Al6Cu3Fe in #156; DFT (r2SCAN); total magnetic moment per atom 0.00 μB/atom
Zr2Ni2Cu2InAl in P-4m2; DFT (r2SCAN); ΔEf -0.45 eV atom⁻¹
IrHf2B2 in #127; DFT (r2SCAN); calculated band gap with SOC 0.00 eV
Ti2InC in R-3m; DFT (r2SCAN); occupation n_2p per C atom 3.4; centre of gravity of the occupied C 2p states with respect to the Fermi energy -3.59 eV
Pu2KO7 in #6; r²SCAN+U; average K Bader charge 0.90 e; average Pu Bader charge 2.76 e; average O Bader charge -0.92 e
Mn2O5P in #2; r²SCAN+U; principal EFG component Vzz at the P site 1.50 ×10²¹ V/m²; (Vxx − Vyy)/Vzz at the P site 0.48
C10H16CdN2O4S4 in #2; hybrid DFT (HSE06); calculated band gap 5.39 eV
ZnNi2Ge2 in #164; DFT (r2SCAN); D(EF) 0.23 per eV per atom